Q: What does r2SCAN+D4 give for a CaLa2N4Th(100) slab (I4/mmm) (film thickness 12.8 Å)?
A: The specific surface energy is 0.9 J m-2.

Q: What does PET-OMAD-S (machine-learned potential) give for a CHfN2Zr2(110) slab (I4/mmm) (film thickness 6.9 Å)?
A: The specific surface energy is 1.6 J m-2.

Q: What does EAM (force field) give for a CoNi2Pt3(010) slab (C2/m) (film thickness 8.0 Å)?
A: The specific surface energy is 2.6 J m-2.

Q: What does HSE06 hybrid DFT give for a C2Ge5Si3(010) slab (Imm2) (film thickness 7.3 Å) (remark: doubtful)?
A: The work function Φ is 4.6 eV.

Task: estimate the r2SCAN meta-GGA result for Ni at the Pt position in AuGa2LaPt (Cmme) (substituted fraction x = 1/6).
Answer: substitution energy E_sub 1.4 eV

Task: estimate the HISS result for fluorite NpO2.
Answer: maximum site-projected spin moment 2.675 Bohr magnetons

Task: estimate the HSEsol result for a RuTa3W2(110) slab (P4/mmm) (film thickness 6.8 Å).
Answer: work function Φ 4.9 eV

Task: estimate the PBEsol+DMFT result for a (10-10) film of FeCo4Pt (about 10 Å thick).
Answer: largest lasting magnetic moment of any d shell in the paramagnetic regime 2.415 Bohr magnetons and maximum equal-time d-shell moment 2.702 Bohr magnetons

Q: What does r2SCAN+D3(BJ)-ATM give for neutral F at an interstitial site in Hf4Se10Ta (P-3m1) (45 atoms/cell)?
A: The near-Fermi-level density of states (DOS, window half-width ≈ 0.4 eV) is 0.218 states/eV per atom.

Q: What does DFT (PBEsol) give for neutral H at an interstitial site in CaMgN3Ta (P2_1/m) (24-atom supercell, elemental reference states)?
A: The energy of formation is 0.6 eV.

Task: estimate the HSE06 hybrid DFT result for AsSb3Sc6Se2 (C2/m) (remark: doubtful: it includes the strain energy of another functional's geometry).
Answer: E_f -1.4 eV/atom

Q: What does HSE06 hybrid DFT give for the (010) surface of Au5Cu (Cmmm) (12.2 Å film)?
A: The work function Φ is 4.8 eV.

Q: What does HSE06 hybrid DFT give for an AgCu2In2Ni(11-20) slab (P3m1) (film thickness 4.4 Å)?
A: The work function Φ is 4.1 eV.

Task: estimate the r2SCAN meta-GGA result for a (101) film of Cu5Ta (~10 Å thick ({301} of the parent tetragonal lattice), outermost Cu replaced by Ag).
Answer: near-Fermi-level density of states (DOS, window half-width ≈ 0.2 eV) 0.423 states/eV per atom

Q: What does DFT (PBEsol) give for Ba2CaMgGe2 (Pmc21)?
A: The E_f is -0.6 eV/atom.

Q: What does HSE06+D3 give for a sheet of HfSSe9Sn4 (Cm) (1-layer-thick film)?
A: The cleaving energy is 0.2 J m-2.

Q: What does MACE-MPA-0 (machine-learned potential) give for a BIr(100) slab (Cmcm) (film thickness 6.0 Å)?
A: The specific surface energy is 2.2 J m-2.

Q: What does HSE06+D3(BJ) give for a neutral Ga monovacancy (site 2 of 8) in Ga8S5Se3 (P1) (32 atoms/cell) (remark: doubtful: the moment doesn't fit the electron count, so bands are partly filled on this k-mesh)?
A: The calculated largest gap near E_F is 1.127 eV, the calculated HOMO-LUMO energy gap ΔE_HL is 0.000 eV, the total magnetic moment per cell is 0.500 Bohr magnetons and the maximum site-projected spin moment is 0.245 Bohr magnetons.

Q: What does HSE06 hybrid DFT give for Cr at the vanadium position in CaO5V2 (Pmmn) (substituted fraction x = 1/8) (remark: not the ground state)?
A: The calculated HOMO-LUMO energy gap ΔE_HL is 2.183 eV, the total magnetic moment per cell is 9 Bohr magnetons and the maximum site-projected spin moment is 1.670 Bohr magnetons.

Task: estimate the HSEsol result for AsPd4 (P-42_1c).
Answer: near-Fermi-level density of states (DOS, window half-width ≈ 0.2 eV) 0.437 states/eV per atom

Task: estimate the r2SCAN+D3(BJ) result for a neutral Te antisite on the Se site (next to 3 Zr) in Se2Te2TiZr (P3m1) (24 atoms/cell).
Answer: average nearest-neighbor outward relaxation at the defect site 0.062 Å and maximum host-atom displacement 0.070 Å

Q: What does SevenNet-l3i5 (machine-learned potential) give for a neutral Rh monovacancy (next to 4 Co and 8 Rh) in CoFeRh4 (Pmmm) (48-atom supercell, elemental reference states)?
A: The energy of formation is 0.9 eV.

Q: What does BEEF-vdW give for Sc5Pd4Al (P4/mmm) (remark: doubtful: it includes the strain energy of another functional's geometry)?
A: The E_f is -0.8 eV/atom.

Q: What does GAM give for Mg6SSe5 (C2/m)?
A: The frequency of the lowest Γ-point optical mode (negative values denote imaginary frequencies) is 71.65 1/cm, the mean high-frequency relative permittivity is 6.227 and the polarization-averaged long-wavelength refractive index is 2.495.

Task: estimate the r2SCAN+D3(BJ) result for the (100) surface of Na2UO4 (Pbam) (5.7 Å film).
Answer: calculated band gap E_g 2.3 eV

Q: What does HISS give for an O8Ru3Sr2(110) slab (C2/m) (film thickness 16.2 Å)?
A: The calculated band gap E_g is 2.7 eV.

Q: What does r2SCAN+rVV10 give for Li at the Pd position (next to 7 In, 6 Pd and 1 Zn) in In5Pd6Zn (C2/m) (substituted fraction x = 1/12)?
A: The near-Fermi-level density of states (DOS, window half-width ≈ 0.4 eV) is 0.304 states/eV per atom.

Q: What does r2SCAN meta-GGA give for a NiSi2(311) slab (Fm-3m) (film thickness 4.9 Å)?
A: The work function Φ is 4.9 eV.
In the lab, NiSi2 (Fm-3m) shows a work function of 5.03 eV.

Task: estimate the r2SCAN+SOC result for a BPtV(001) slab (Cmcm) (film thickness 7.3 Å) (remark: doubtful: it includes the strain energy of another functional's geometry).
Answer: specific surface energy 2.9 J m-2

Q: What does vdW-DF-cx give for a CoSSe(001) slab (P2_13) (film thickness 8.3 Å) (remark: doubtful: it includes the strain energy of another functional's geometry)?
A: The specific surface energy is 0.9 J m-2.

Task: estimate the r2SCAN meta-GGA result for an AuLaSi(11-20) slab (P-6m2) (film thickness 8.6 Å).
Answer: near-Fermi-level density of states (DOS, window half-width ≈ 0.2 eV) 0.508 states/eV per atom

Task: estimate the PBEsol+U result for Mg2IrCuO6 (R3).
Answer: near-Fermi-level density of states (DOS, window half-width ≈ 0.4 eV) 0.582 states/eV per atom